Computed values

We ran WC on a Bi dopant on a Si site in tetragonal silicon disulfide (1-in-16 replacement) and found that its net spin moment of the cell is 1 μB and its largest spin moment on one atom is 0.109 μB. We ran DFT (r2SCAN) on a Mo dopant on a Ti site in monoclinic TiPt7 in C2/m (1-in-4 replacement) and found that its density of states within about 0.4 eV of the Fermi level is 0.866 states/eV per atom.